amorphous Ga2O3 (a-Ga2O3), O atom (neighbours Ga at 1.84 Å (which has 4 O), Ga at 1.90 Å (4 O), Ga at 2.01 Å (5 O); 3.74 Å from the defect) at interstitial H (charge -1; as H on metal; nearest metals Ga at 1.5 Å, Ga at 1.9 Å, Ga at 2.9 Å, Ga at 3.2 Å and Ga at 3.3 Å)
functional: r²SCAN ΔSCF
remark: not checked against measurements; a learned potential made the glass; usually not the lowest form at this charge; without the cell's charged background, about 0.2 eV higher per unit of positive charge
core-level O 1s binding-energy shift (relative to its element's mean in the defect-free film): -0.01 eV

amorphous InGaZnO4, O atom (neighbours Zn at 1.88 Å (which has 4 O), Zn at 1.89 Å (3 O), In at 2.18 Å (6 O); 2.64 Å from the defect) at interstitial H (charge -1; as H on metal; nearest metals Ga at 1.6 Å, Zn at 1.8 Å, Zn at 2.9 Å, Zn at 3.2 Å and Zn at 3.3 Å)
functional: HSE06 ΔSCF on r²SCAN geometries
remark: not checked against measurements; a learned potential made the glass; the structure isn't a minimum in HSE06; usually not the lowest form at this charge; without the cell's charged background, about 0.2 eV higher per unit of positive charge
core-level O 1s binding-energy shift (relative to its element's mean in the defect-free film): -0.87 eV

amorphous Al2O3 on amorphous InGaZnO4, O atom (bonded to 3 Al at 1.78 to 1.84 Å; 2.4 Å from the defect's centre; 5.3 Å into the amorphous Al2O3 from the interface) at an O vacancy (charge 0; 5.1 Å into the amorphous Al2O3 from the interface) in a stack
functional: r²SCAN ΔSCF on HSE06 geometries
remark: atoms' shifts narrowly missed their lab check; one small model of the interface; the band offset between the layers probably has the wrong sign
core-level O 1s binding-energy shift (relative to the mean line inside the amorphous InGaZnO4 without the defect): 0.60 eV

amorphous SiO2 on amorphous InGaZnO4 (model 2), O atom (bonded to 2 Si at 1.60 to 1.62 Å with an angle of 159°; 2.1 Å from the defect's centre; 2.5 Å into the amorphous SiO2 from the interface) at an O vacancy (charge 0; 0.4 Å into the amorphous SiO2 from the interface) in a stack
functional: PBEsol ΔSCF on HSE06 geometries
remark: atoms' shifts narrowly missed their lab check; one small model of the interface; includes a wider rearrangement of the stack
core-level O 1s binding-energy shift (relative to the same atom without the defect): -0.65 eV
initial-state part of the O 1s shift (relative to the same atom without the defect): -0.45 eV
final-state (screening) part of the O 1s shift (relative to the same atom without the defect): -0.20 eV

hydroxylated monoclinic (-111) HfO2 with surface densities of 2.3 × 10¹⁴ cm⁻² terminal OH, 2.3 × 10¹⁴ cm⁻² bridging OH and 2.3 × 10¹⁴ cm⁻² H2O, O atom (in CHO2; bonded to C, and to Hf of the surface) of reacted HCOOH (split into CHO2 (on Hf) and H (on O)), adsorbed at a surface density of 0.76 × 10¹⁴ per cm²
functional: PBEsol ΔSCF on r²SCAN+rVV10 geometries
remark: not checked against measurements; other products may be lower
core-level O 1s binding-energy shift (relative to O bonded to C in gaseous HCOOH): -1.96 eV

clean m-ZrO2(-111), O atom (bonded to H and C, and to Zr of the surface; donating an H bond to O) of intact adsorbed iPrOH, adsorbed at a surface density of 0.75 × 10¹⁴ per cm²
functional: HSE06 ΔSCF on r²SCAN+rVV10 geometries
remark: not checked against measurements
core-level O 1s binding-energy shift (relative to O bonded to H and C in gaseous iPrOH): -0.93 eV

(101)-oriented α-cristobalite SiO2 with a single-silanol surface concentration of 4.9 × 10¹⁴ cm⁻², O atom (in C6H17N2OZr; bonded to H and Zr; accepting an H bond from O) of the adsorbed product of the step O-Zr(NEtMe)3* + H2O → O-Zr(NEtMe)2(OH)* + HNEtMe (earlier: Zr(NEtMe)4 binds at O-H and loses NEtMe as HNEtMe), adsorbed at a surface density of 0.61 × 10¹⁴ per cm²
functional: r²SCAN ΔSCF on r²SCAN+rVV10 geometries
remark: not checked against measurements; the product may have lower forms
core-level O 1s binding-energy shift (relative to O bonded to 2 H in gaseous H2O): -2.92 eV
initial-state part of the O 1s shift (relative to O bonded to 2 H in gaseous H2O): -0.15 eV
final-state (screening) part of the O 1s shift (relative to O bonded to 2 H in gaseous H2O): -2.77 eV

diamond-cubic Ge [Fd-3m], N on Ge's site next to interstitial O, at the measured lattice, charge +1, atom: O with 2 Ge at 1.76 to 1.82 Å, part of the defect
functional: HSE06 ΔSCF on r²SCAN geometries
remark: such values missed their lab check; one k-point can split like atoms by about 0.3 eV
core-level O 1s binding-energy shift (relative to interstitial O at charge 0): 0.47 eV

non-crystalline In–Ga–Zn oxide with [In]:[Ga]:[Zn] = 2:1:1, O atom (of a hydroxyl; neighbours Ga at 2.02 Å (which has 3 O), In at 2.19 Å (5 O), In at 2.29 Å (7 O); H at 1.043 Å; 1.04 Å from the defect) at interstitial H (charge -1; as a hydroxyl; nearest metals Ga at 2.4 Å, In at 2.7 Å, In at 2.7 Å, In at 2.8 Å and In at 2.8 Å)
functional: LAK ΔSCF on r²SCAN geometries
remark: a learned potential made the glass; metals trap two of the electrons, and in HSE06 such forms are almost never as stable as charge +1; without the cell's charged background, about 0.2 eV higher per unit of positive charge
core-level O 1s binding-energy shift (relative to its element's mean in the defect-free film): 0.67 eV

pristine Rh(111), O atom (bonded to H and O) of intact adsorbed H2O2, adsorbed at a surface density of 1.01 × 10¹⁴ per cm²
functional: RPBE ΔSCF on r²SCAN+rVV10 geometries
remark: not checked against measurements; at best metastable, as a reacted form is lower
core-level O 1s binding-energy shift (relative to O bonded to H and O in gaseous H2O2, after adding the adsorbate-free surface's work function): -4.25 eV

amorphous In-Ga-Zn oxide (In:Ga:Zn = 1:1:4), O atom (neighbours Zn at 1.91 Å (which has 4 O), Zn at 1.93 Å (4 O), Zn at 2.02 Å (3 O), Zn at 2.14 Å (3 O); 2.83 Å from the defect) at an O vacancy (charge 0; the missing O was bonded to 4 Zn; nearest metals Zn at 1.7 Å, Zn at 1.9 Å, Zn at 1.9 Å, Zn at 3.0 Å and In at 3.4 Å)
functional: HSE06 ΔSCF on r²SCAN geometries
remark: not checked against measurements; a learned potential made the glass
core-level O 1s binding-energy shift (relative to its element's mean in the defect-free film): -0.54 eV

non-crystalline In–Ga–Zn oxide with [In]:[Ga]:[Zn] = 1:2:1, O atom (neighbours Ga at 1.86 Å (which has 3 O), Ga at 1.89 Å (5 O), Zn at 1.93 Å (4 O); 2.48 Å from the defect) at an O vacancy (charge 0; the missing O was bonded to 2 Ga and 1 Zn; nearest metals Ga at 1.5 Å, Ga at 1.6 Å, Zn at 2.1 Å, Zn at 3.4 Å and Ga at 3.5 Å)
functional: LAK ΔSCF on r²SCAN geometries
remark: not checked against measurements; a learned potential made the glass
core-level O 1s binding-energy shift (relative to its element's mean in the defect-free film): -0.12 eV

non-crystalline In–Ga–Zn oxide with [In]:[Ga]:[Zn] = 1:3:2, O atom (of a hydroxyl; neighbours Ga at 1.96 Å (which has 5 O), Zn at 2.21 Å (5 O); H at 0.966 Å; 0.97 Å from the defect) at interstitial H (charge -1; as a hydroxyl; nearest metals Ga at 2.4 Å, Zn at 2.6 Å, In at 2.9 Å, Zn at 3.0 Å and Zn at 3.0 Å)
functional: r²SCAN ΔSCF
remark: a learned potential made the glass; metals trap two of the electrons, and in HSE06 such forms are almost never as stable as charge +1; includes a lasting rearrangement of the glass; without the cell's charged background, about 0.2 eV higher per unit of positive charge
core-level O 1s binding-energy shift (relative to its element's mean in the defect-free film): 0.46 eV

amorphous In-Ga-Zn oxide (In:Ga:Zn = 3:2:1), O atom (neighbours Ga at 1.82 Å (which has 4 O), Ga at 1.93 Å (4 O), In at 2.08 Å (5 O); 2.7 Å from the defect) at an O vacancy (charge +2; the missing O was bonded to 2 In and 1 Ga; nearest metals In at 2.0 Å, In at 2.4 Å, Ga at 2.6 Å, Ga at 3.0 Å and Ga at 3.4 Å)
functional: r²SCAN ΔSCF
remark: not checked against measurements; a learned potential made the glass; without the cell's charged background, about 0.2 eV higher per unit of positive charge
core-level O 1s binding-energy shift (relative to its element's mean in the defect-free film): 0.80 eV

MgO [Fm-3m], interstitial H next to interstitial H, charge 0, atom: O with 1 H at 1.11 Å and 3 Mg at 1.92 to 1.93 Å, 1.1 Å from the defect
functional: HSE06 ΔSCF on r²SCAN geometries
remark: such values missed their lab check
core-level O 1s binding-energy shift (relative to the perfect crystal): -0.21 eV

SiO2 on Si(001) under 1.5% biaxial tension, O atom (bonded to 1 Si at 1.53 Å; 0.0 Å from the defect's centre; 5.5 Å into the amorphous SiO2 from the interface) at an O dangling bond (backed by one Si) (charge -1; 5.5 Å into the amorphous SiO2 from the interface) in a stack
functional: r²SCAN ΔSCF on HSE06 geometries
remark: atoms' shifts narrowly missed their lab check; one small model of the interface
core-level O 1s binding-energy shift (relative to the mean line inside the amorphous SiO2 without the defect): -5.37 eV

sapphire (aluminium oxide), C-Si pair (C_{Al}–Si_{Al}), charge +2, atom: O with 1 C at 1.30 Å and 1 Al at 2.02 Å, 1.3 Å from the defect
functional: PBEsol ΔSCF on r²SCAN geometries
remark: such values missed their lab check
core-level O 1s binding-energy shift (relative to the perfect crystal): 3.02 eV

amorphous indium gallium oxide with an atomic In:Ga ratio of 3:1, O atom (neighbours Ga at 1.81 Å (which has 4 O), In at 2.06 Å (5 O), In at 2.37 Å (6 O); 2.35 Å from the defect) at interstitial H (charge -1; as H on metal; nearest metals In at 1.8 Å, In at 2.0 Å, Ga at 2.8 Å, In at 3.0 Å and Ga at 3.1 Å)
functional: r²SCAN ΔSCF
remark: not checked against measurements; a learned potential made the glass; usually not the lowest form at this charge; without the cell's charged background, about 0.2 eV higher per unit of positive charge
core-level O 1s binding-energy shift (relative to its element's mean in the defect-free film): -0.55 eV

Al2O3/SiO2 on Si(001), O atom (bonded to 2 Si at 1.61 to 1.65 Å with an angle of 138°; 3.4 Å from the defect's centre; 0.8 Å into the amorphous SiO2 from the Si/SiO2 interface at the channel's lower face) at a Si dangling bond (backed by three Si) (charge 0; spin moment 1 μB; 0.7 Å into the Si from the Si/SiO2 interface at the channel's lower face) in a stack
functional: PBEsol ΔSCF on HSE06 geometries
remark: atoms' shifts narrowly missed their lab check; one small model of the interface; the mean of any spin-split line
core-level O 1s binding-energy shift (relative to the mean line inside the amorphous SiO2 on the channel's upper face without the defect): -1.04 eV

bare Ru(0001), O atom (in C5H7O2; bonded to C, and to Ru of the surface; O-C 1.25 Å, O-surface Ru 2.13 Å) of the adsorbed product of the step Cu(acac)2 → Cu(acac)* + acac*, coverage 0.99 per nm²
functional: RPBE ΔSCF on r²SCAN+rVV10 geometries
remark: not checked against measurements; the product may have lower forms
core-level O 1s binding-energy shift (relative to O bonded to 2 H in gaseous H2O, after adding the adsorbate-free surface's work function): -3.81 eV

amorphous indium zinc oxide with an atomic In:Zn ratio of 1:5, O atom (neighbours Zn at 1.84 Å (which has 4 O), Zn at 1.96 Å (4 O), Zn at 2.00 Å (5 O), In at 2.54 Å (5 O)), pristine, quenched model 2
functional: LAK ΔSCF on r²SCAN geometries
remark: not checked against measurements; a learned potential made the glass
core-level O 1s binding-energy shift (relative to its element's mean in the defect-free film): -0.27 eV

4H-carborundum [P63mc], N-O pair (N_{C}–O_{i}), 4H polytype, charge -1, on the C site with 4 Si at 1.89 Å, atom: O with 3 Si at 1.69 to 1.77 Å, part of the defect
functional: r²SCAN ΔSCF
remark: such values missed their lab check
core-level O 1s binding-energy shift (relative to O on C's site at charge +2): -4.43 eV
initial-state part of the O 1s shift (relative to O on C's site at charge +2): -5.41 eV
final-state (screening) part of the O 1s shift (relative to O on C's site at charge +2): 0.98 eV

amorphous Al2O3 film on amorphous In3GaZn2O8, O atom (bonded to 1 H at 1.00 Å, 1 Zn at 2.11 Å and 2 In at 2.17 to 2.21 Å; bonded to the added H; 7.3 Å into the amorphous In3GaZn2O8 from the interface) at an O vacancy with added 2 H (charge +2; 6.0 Å into the amorphous In3GaZn2O8 from the interface) in a stack
functional: HSE06 ΔSCF
remark: atoms' shifts narrowly missed their lab check; one small model of the interface; includes a wider rearrangement of the stack; the passivant doesn't stay bonded at the defect
core-level O 1s binding-energy shift (relative to the mean line inside the amorphous In3GaZn2O8 without the defect): 1.76 eV

O-enriched TiN(001)/monoclinic HfO2(010)/TiN(001) heterostructure (O excess of 7.5 nm⁻²), O atom (bonded to 4 Hf at 2.13 to 2.37 Å; 2.0 Å from the defect's centre; 4.5 Å into the monoclinic HfO2(010) from the electrode's outer plane) at an O vacancy (4.4 Å into the monoclinic HfO2(010) from the electrode's outer plane) in a stack
functional: PBEsol ΔSCF on r²SCAN geometries
remark: atoms' shifts narrowly missed their lab check; one small model of the interface
core-level O 1s binding-energy shift (relative to the same atom without the defect): 0.65 eV
initial-state part of the O 1s shift (relative to the same atom without the defect): 0.74 eV
final-state (screening) part of the O 1s shift (relative to the same atom without the defect): -0.09 eV

monoclinic HfO2(001) on amorphous SiO2, O atom (bonded to 1 Si at 1.63 Å and 1 Hf at 1.97 Å with an angle of 137°; bonded to the added Hf; 2.4 Å into the amorphous SiO2 from the interface) at interstitial Hf (charge +2; 1.0 Å into the amorphous SiO2 from the interface) in a stack
functional: r²SCAN ΔSCF on HSE06 geometries
remark: atoms' shifts narrowly missed their lab check; one small model of the interface; includes a wider rearrangement of the stack; atoms move off their sites
core-level O 1s binding-energy shift (relative to the same atom without the defect): -0.53 eV

HfO2/SiO2 bilayer on (001) silicon, O atom (bonded to 2 Si at 1.61 to 1.70 Å with an angle of 160°; 1.7 Å from the defect's centre; at the Si/SiO2 interface at the channel's lower face) at a Si dangling bond (backed by two Si and one O) (charge -1; 0.1 Å into the Si from the Si/SiO2 interface at the channel's lower face) in a stack
functional: PBEsol ΔSCF on HSE06 geometries
remark: atoms' shifts narrowly missed their lab check; one small model of the interface
core-level O 1s binding-energy shift (relative to the mean line inside the amorphous SiO2 on the channel's upper face without the defect): -2.05 eV
initial-state part of the O 1s shift (relative to the mean line inside the amorphous SiO2 on the channel's upper face without the defect): -0.84 eV
final-state (screening) part of the O 1s shift (relative to the mean line inside the amorphous SiO2 on the channel's upper face without the defect): -1.21 eV

TiN(001)/amorphous Al2O3/TiN(001) with an excess of 5.2 O atoms nm⁻², O atom (bonded to 2 Al at 1.83 to 1.91 Å and 1 Y at 2.26 Å; bonded to the added Y; 4.2 Å into the amorphous Al2O3 from the electrode's outer plane) at Y on Al's site (3.6 Å into the amorphous Al2O3 from the electrode's outer plane) in a stack
functional: r²SCAN ΔSCF
remark: atoms' shifts narrowly missed their lab check; one small model of the interface; the stack has a lower, rebuilt form; includes a wider rearrangement of the stack; atoms move off their sites
core-level O 1s binding-energy shift (relative to the same atom without the defect): -0.10 eV

amorphous In-Ga-Zn oxide (In:Ga:Zn = 1:3:6), O atom (neighbours Ga at 1.87 Å (which has 4 O), Zn at 1.90 Å (4 O), Zn at 1.95 Å (4 O), Zn at 2.21 Å (4 O)), defect-free, quenched sample 3
functional: r²SCAN ΔSCF
remark: not checked against measurements; a learned potential made the glass
core-level O 1s binding-energy shift (relative to its element's mean in the defect-free film): 0.18 eV

HfZrO4 (hafnium zirconate) [Pc], N at an interstitial site, polar orthorhombic phase, Hf and Zr in alternate (001) planes, charge -3, on the O site with 2 Zr at 2.04 to 2.16 Å and 1 Hf at 2.13 Å, atom: O with 1 Hf at 2.07 Å, 3 Zr at 2.12 to 2.67 Å, 1 N at 2.32 Å and 5 O at 2.38 to 2.66 Å, part of the defect
functional: PBEsol ΔSCF on r²SCAN geometries
remark: such values missed their lab check; metastable, as the same atoms form a lower defect
core-level O 1s binding-energy shift (relative to the mean over O's sites in the perfect crystal): -1.26 eV